DFT results

| compound | space group | case | theory | remark | result |
|---|---|---|---|---|---|
| orthorhombic SiTi | #62 | nickel atom occupying a silicon lattice site | PBEsol on r2SCAN geometries | not checked against measurements | solution energy (against bulk Ni and bulk Si) 0.98 eV |
| cubic CZr | #225 | chromium atom occupying a zirconium lattice site, rich limits set by the pure elements or spontaneous vacancies, ignoring other compounds | optB86b-vdW on r2SCAN geometries | not checked against measurements | solution energy (Zr-rich, Cr from bulk Cr) 2.78 eV; solution energy (C-rich, Cr from bulk Cr) 1.59 eV |
| an extra Co atom in amorphous Ge2As3Se5 | - | charge +1, Fermi level at mid-gap, mean over cells' lowest sites | r2SCAN | not checked against measurements; a learned potential made the glass; the guest binds to a flaw of the glass in some cells | solution energy (against bulk Co) 0.17 eV; solution energy (against a free Co atom) -4.45 eV |
| orthorhombic CMo2 | #60 | antimony atom occupying a molybdenum lattice site, rich limits set by the pure elements or spontaneous vacancies, ignoring other compounds | r2SCAN | not checked against measurements | solution energy (Mo-rich, Sb from bulk Sb) 4.08 eV; solution energy (C-rich, Sb from bulk Sb) 3.82 eV |
| an extra Mo atom in amorphous TiN | - | relaxed from the largest voids, mean over sites | PBEsol on r2SCAN geometries | not checked against measurements; a learned potential made the glass; the glass settled further at some sites; an estimate, as the glass settled further at some sites | solution energy (against bulk Mo) 0.59 eV |
| Zr-atom interstitial in amorphous SiCN:H film material with hydrogen concentration of 39 at.% | - | charge 0, mean over cells' lowest sites | PBEsol on r2SCAN geometries | not checked against measurements; the glass is a bond-switching model | solution energy (against bulk Zr) 0.26 eV; solution energy (against a free Zr atom) -6.52 eV |
| Mo3Si | Pm-3n | Zn on Mo's site | PBEsol on r2SCAN geometries | not checked against measurements | solution energy (against bulk Zn and bulk Mo) 1.93 eV |
| hexagonal MoP | #187 | nickel atom occupying a phosphorus lattice site, rich limits set by the pure elements or spontaneous vacancies, ignoring other compounds | optB86b-vdW on r2SCAN geometries | not checked against measurements | solution energy (Mo-rich, Ni from bulk Ni) 1.08 eV; solution energy (P-rich, Ni from bulk Ni) 2.46 eV |
| hexagonal B2Hf | #191 | aluminum atom occupying a hafnium lattice site | PBEsol on r2SCAN geometries | not checked against measurements; may not be converged with the cell's size | solution energy (against bulk Al and bulk Hf) 3.58 eV |
| hexagonal C2SiTi3 | #194 | cadmium atom occupying a silicon lattice site | PBEsol on r2SCAN geometries | not checked against measurements | solution energy (against bulk Cd and bulk Si) 1.55 eV |
| hexagonal AlCV2 | #194 | manganese atom occupying a vanadium lattice site | optB86b-vdW on r2SCAN geometries | not checked against measurements | solution energy (against bulk Mn and bulk V) 0.95 eV |
| Mo2N | I41/amd | Ge on Mo's site | optB86b-vdW on r2SCAN geometries | not checked against measurements; the host's order may not be its lowest; the perfect host can distort, which makes this less sure; may not be converged with the cell's size | solution energy (against bulk Ge and bulk Mo) 1.30 eV |
| Ir atom dissolved interstitially in amorphous La2O3 | - | charge 0, mean over cells' lowest sites | DD-PBE0 on r2SCAN geometries | not checked against measurements; a learned potential made the glass; charge or spin leaves the guest in some cells; the glass settled further in some cells | solution energy (against a free Ir atom) -4.42 eV |
| an extra Rh atom in phosphosilicate glass with one P to eight Si | - | charge +2, Fermi level at mid-gap, mean over cells' lowest sites | HSE06 on r2SCAN geometries | not checked against measurements; the glass is a bond-switching model | solution energy (against a free Rh atom) -0.12 eV |
| hexagonal Si2Ta | #180 | P bound to the Si vacancy, P next to 5 Ta and 7 Si, including the vacancy's formation, P taken from P2 gas, removed Si referred to the pure element | r2SCAN+rVV10 on rescaled r2SCAN geometries | not checked against measurements | solution energy (without zero-point energy) -1.08 eV; solution energy (with zero-point energy from r2SCAN) -1.05 eV |
| tetragonal N3Nb4 | #139 | interstitial molybdenum atom | optB86b-vdW on r2SCAN geometries | not checked against measurements | solution energy (against bulk Mo) 6.94 eV |
| hexagonal Pd2Si | #189 | zirconium atom occupying a silicon lattice site, the lowest of the inequivalent sites, rich limits set by the pure elements or spontaneous vacancies, ignoring other compounds | r2SCAN | not checked against measurements | solution energy (Pd-rich, Zr from bulk Zr) -1.62 eV; solution energy (Si-rich, Zr from bulk Zr) 0.46 eV |
| trigonal NV2 | #162 | interstitial oxygen atom, most stable site, O taken from O2 gas | PBEsol on rescaled r2SCAN geometries | not checked against measurements | solution energy (without zero-point energy) -2.38 eV; solution energy (with zero-point energy from r2SCAN) -2.34 eV |
| cubic NTi | #225 | lanthanum atom occupying a titanium lattice site, rich limits set by the pure elements or spontaneous vacancies, ignoring other compounds | PBEsol on r2SCAN geometries | not checked against measurements | solution energy (Ti-rich, La from bulk La) 3.92 eV; solution energy (N-rich, La from bulk La) 1.38 eV |
| cubic AlNi | #221 | scandium atom occupying an aluminum lattice site, rich limits set by the pure elements or spontaneous vacancies, ignoring other compounds | RPBE on r2SCAN geometries | not checked against measurements | solution energy (Ni-rich, Sc from bulk Sc) -0.76 eV; solution energy (Al-rich, Sc from bulk Sc) 0.28 eV |
| cubic RuTi | #221 | rhodium atom occupying a ruthenium lattice site | optB86b-vdW on r2SCAN geometries | not checked against measurements | solution energy (against bulk Rh and bulk Ru) -0.06 eV |
| cubic AlNi3 | #221 | Br bound to the Al vacancy, Br next to 12 Ni, including the vacancy's formation, Br taken from HBr with release of H2, removed Al referred to the pure element | PBEsol on rescaled r2SCAN geometries | not checked against measurements; run without spin, though r2SCAN would give the crystal moments | solution energy (without zero-point energy) 4.26 eV; solution energy (with zero-point energy from r2SCAN) 4.25 eV |
| hexagonal B2Nb | #191 | interstitial tantalum atom | RPBE on r2SCAN geometries | not checked against measurements | solution energy (against bulk Ta) 10.89 eV |
| TiTaN2 | I41/amd | interstitial Sn, an ordered alloy | PBEsol on r2SCAN geometries | not checked against measurements; it pushes an atom of N off its site | solution energy (against bulk Sn) 13.32 eV |